| Crystal | Symmetry | Case | Method | Mean outward shift of the defect site's first shell of neighbours [Å] | Largest shift of a host atom [Å] |
|---|---|---|---|---|---|
| monoclinic InGa2AlS6 | C2/c | neutral In on the Al site, 40-atom cell | DFT (r2SCAN) | 0.147 | 0.184 |
| hexagonal Ti4InSnC2 | P-6m2 | neutral Sn vacancy, 32-atom cell | DFT (r2SCAN) | 0.002 | 0.032 |
| rhombohedral RhPdO2 | R-3m | neutral O vacancy, 28-atom cell | DFT (r2SCAN) | -0.136 | 0.242 |
| trigonal Ba3RuCu2O9 | P-3m1 | neutral Ba vacancy (site 1 of 2), 30-atom cell | DFT (r2SCAN) | 0.032 | 0.166 |
| hexagonal Sr3Ca2Sb3 | P6_3/mcm | neutral Sb vacancy, 32-atom cell | DFT (r2SCAN) | 0.020 | 0.223 |
| monoclinic Pt3Ag | C2/m | neutral Ag on the Pt site (next to 3 Ag and 9 Pt), 36-atom cell | DFT (r2SCAN) | 0.008 | 0.029 |
| Al2O3 | Cm | neutral Al vacancy, 30-atom cell | DFT (r2SCAN) | 0.146 | 0.410 |
| trigonal MgCuAs | P3m1 | neutral Cu vacancy (10-fold site), 54-atom cell | DFT (r2SCAN) | -0.041 | 0.208 |